Calculated properties

Q: What does PBEsol give for NbTaCS (Imm2)?
A: The calculated E_gap is 0.00 eV.

Task: estimate the vdW-DF-cx result for Sn₂PbBaO₆ (P4/mmm) (remark: doubtful: it includes the strain energy of another functional's geometry).
Answer: formation energy per atom -1.90 eV/atom

Q: What does PET-OMAD-S (machine-learned potential) give for InTlCs₂Cl₆ (R3m) ((2+2) SL)?
A: The formation energy per atom is -1.47 eV/atom.

Task: estimate the r2SCAN result for an atomically thin sheet of MoSeTe.
Answer: calculated lowest direct bandgap 1.465 eV

Q: What does r2SCAN give for CdPbSeS (R3m)?
A: The formation energy per atom is -0.66 eV/atom.

Q: What does PBEsol give for AgLiF (P2/m) ((1+1) SL)?
A: The density of states within about 0.4 eV of the Fermi energy is 0.093 states/eV per atom.

Task: estimate the PET-OMat-S (machine-learned potential) result for CrW₂NbAsP (Pm) ((2+2) SL).
Answer: K_0 172 GPa

Task: estimate the PBE result for Pd3CoS2Te2 (P3m1).
Answer: highest Γ-point phonon frequency of the simulation cell 217.1 1/cm